## aminated monoclinic HfO2(001), with 3.8 bridging NH2 and 3.8 bridging OH per nm², C atom (bonded to H, N and C; one of 2 alike) of intact adsorbed pyridine, coverage 0.95 per nm²
r2SCAN on r2SCAN+rVV10 geometries results
remark: the surface is metastable, as it has a lower form; less sure, as electrons probably drifted into a level that the hole pulls down
QTAIM charge of C in the presence of the core hole, including the hole's charge: -0.71 e
adsorbate Bader electron gain in the core-hole state (overstates charge transfer): 0.18